Calculations on Sr2Y2Bi2P [I4/mmm] with r²SCAN+rVV10 yield a barycentre of the filled part of the P 3p band referenced to the Fermi energy of -3.72 eV.

Calculations on BiSb$_2$Te$_3$ [P$\bar{3}$m1, No. 164] with r²SCAN+rVV10 yield a barycentre of the filled part of the Sb 5p band referenced to the Fermi energy of -3.76 eV, a 5s-projected electron count per Te site in the occupied bands of 1.9, a barycentre of the filled part of the Te 5s band referenced to the Fermi energy of -11.65 eV, a 5p-projected electron count per Te site in the occupied bands of 4.3 and a barycentre of the filled part of the Te 5p band referenced to the Fermi energy of -3.17 eV.